First-principles data

formula  symmetry  case  method  remark  result
Au4Y2Mg3  P-3m1  -  r²SCAN  -  calculated Eg 0.00 eV
Ni3Fe7  C2/m  -  HSE06  doubtful: it includes the strain energy of another functional's geometry  formation energy per atom 0.02 eV per atom
CoSrGe2(11-20) slab  R-3m  film thickness 6.0 Å  PET-OMat-S (machine-learned potential)  -  E_surf 0.81 J/m^2
SnAgNi2(100) slab  Ama2  film thickness 4.4 Å  PET-MAD-S 1.6 (machine-learned potential)  -  E_surf 1.04 J/m^2
BGO (bismuth germanate)  -  As on the Bi site, on 1 of 8 sublattice sites  r2SCAN+D3(BJ)-ATM  -  energy of substitution 0.83 eV
ZnCd2MgO4  P2/m  neutral antisite Cd on the Mg sublattice, cell size N_atoms = 32  DD-RSH-CAM  -  calculated largest Eg near the Fermi energy 2.921 eV; calculated electronic gap between occupied and empty levels 2.921 eV
In2Ni4TiZr3Sb2  C2  -  GGA-PBEsol  doubtful  hole conductivity effective mass (directional harmonic mean) 0.619 m_0
SrPt2GaGe  P4/nmm  (100) surface, 4.3 Å film  HSE06  -  work function 3.18 eV
SnZn3Y4  R-3m  -  PET-OMAD-S (machine-learned potential)  -  C44 26.75 GPa; Voigt-Reuss-Hill Poisson ratio ν_VRH 0.299; longitudinal wave speed cL in a polycrystal 4.040 km/s; vt (polycrystal) 2.164 km/s; ΘD (elastic) 253.9 K
HfIrAl2  Cmcm  -  GGA-PBEsol  -  density of states within about 0.2 eV of the Fermi energy 0.449 states/eV per atom; arithmetic mean of the Voigt and Reuss shear moduli 66.14 GPa; polycrystalline Young's modulus (Hill) 173.9 GPa; Voigt-Reuss-Hill Poisson ratio ν_VRH 0.315; longitudinal wave speed cL in a polycrystal 4.798 km/s; vt (polycrystal) 2.495 km/s
GaIn7P4As4  Pmm2  neutral antisite In on the P sublattice (next to 1 Ga and 3 In), 32-atom supercell, referenced to the pure elements  MACE-MPA-0+D3(BJ) (machine-learned potential)  -  energy of formation 1.59 eV
ZrHf3O  Pm-3m  S on the O site, on 1 of 8 sublattice sites  r²SCAN  -  density of states within about 0.4 eV of the Fermi energy 0.678 states/eV per atom
Ga2In3P3Sb2(010) slab  Cm  film thickness 6.3 Å  HISS  doubtful: it includes the strain energy of another functional's geometry  E_surf 0.66 J/m^2
BiIr2O6  P-31m  -  r²SCAN  not the ground state  density of states within about 0.4 eV of the Fermi energy 0.468 states/eV per atom; spin polarization P close to the Fermi level -42.26 %; largest on-site spin moment 0.591 Bohr magnetons
Ta3HfC4  Cmmm  -  HSE06  -  density of states within about 0.4 eV of the Fermi energy 0.241 states/eV per atom
RuSc6Ge2  P-62m  -  HSE06  -  calculated Eg 0.00 eV
Pd2Ti(001) slab  I4/mmm  film thickness 4.3 Å  r²SCAN  -  E_surf 1.84 J/m^2
NiHfGe(010) slab  Pnma  film thickness 5.7 Å  r2SCAN+rVV10  -  work function 4.51 eV
eta-Ti3N2(11-20) slab  -  film thickness 6.0 Å  r²SCAN  -  density of states within about 0.2 eV of the Fermi energy 0.750 states/eV per atom
Zn2Au2MgSr  P-3m1  -  PET-OMAD-S (machine-learned potential)  -  C44 21.94 GPa; Voigt-Reuss-Hill Poisson ratio ν_VRH 0.312; longitudinal wave speed cL in a polycrystal 3.392 km/s; vt (polycrystal) 1.774 km/s; ΘD (elastic) 215.9 K
Hf2InCuO6  R3  neutral Hf vacancy (site 1 of 2), 40-atom supercell, referenced to the pure elements  r2SCAN+rVV10  doubtful: it includes the strain energy of another functional's geometry  energy of formation 9.46 eV
Al6Cu2CoIr3  Pmm2  Au on the Cu site (14-fold site), on 1 of 8 sublattice sites  MACE-MPA-0 (machine-learned potential)  -  energy of substitution 0.10 eV
Ge5Te6  C2/m  In substituting for Ge (site 2 of 3), 1 in 15  r²SCAN  doubtful: it includes the strain energy of another functional's geometry  energy of substitution -0.93 eV
MnCsTe2  P-1  -  HSE06  -  calculated largest Eg near the Fermi energy 0.707 eV; calculated electronic gap between occupied and empty levels 0.101 eV; largest on-site spin moment 4.294 Bohr magnetons
YSr4Se5  I4/m  Te on the Se site (next to 4 Sr and 2 Y), on 1 of 15 sublattice sites  r²SCAN  -  unit cell dimension a 9.764 Å; c 6.171 Å; average distance from the dopant site to its 6 nearest neighbors 3.176 Å; relative change in volume per atom 1.433 %
Ga4InPd3La2  C222  Pb on the Ga site (site 1 of 3), on 1 of 12 sublattice sites  HSE06  doubtful: it includes the strain energy of another functional's geometry  energy of substitution 0.76 eV
SnAg2Se2Te(010) slab  Cmc21  film thickness 3.8 Å  HSE06  -  calculated Eg 1.76 eV
Al4Fe3Mn2(10-10) slab  P-3m1  film thickness 3.5 Å  PET-OMat-S (machine-learned potential)  -  E_surf 2.07 J/m^2
Ru2WTi3  -  thin (110)-oriented layer, ~9 Å thick  rev-vdW-DF2  -  density of states within about 0.2 eV of the Fermi energy 1.040 states/eV per atom
BaPbO3  Imma  neutral Xe interstitial, 30-atom cell  r²SCAN  -  maximum host-atom displacement Δr_max 2.858 Å
Ru3Nb(0001) slab  P63/mmc  film thickness 4.3 Å  r²SCAN  -  work function 4.62 eV
RuNb3  P4/mmm  Ti on the Nb site (next to 8 Nb), on 1 of 24 sublattice sites  r²SCAN  -  density of states within about 0.4 eV of the Fermi energy 0.612 states/eV per atom